First-principles data

When o-Hf0.5Zr0.5O2 (Pca2₁, polar) (coherent with the (111) plane of the polar phase at -3% biaxial strain, in its own most stable orientation, one SQS supercell (Hf16Zr16O64)) is calculated with DFT (LDA) (remark: not checked against measurements), the energy relative to the polar orthorhombic Pca2_1 film is -0.7 meV per formula unit. When Ta substituting for Ni at the Σ3 (112)[1-10] symmetric tilt grain boundary in CsCl-type NiAl (1.24 solute atoms per nm²) is calculated with DFT-PBEsol (remark: not checked against measurements), the ΔE_seg, most stable site, referenced to the like site in bulk NiAl (negative for binding) is -0.89 eV.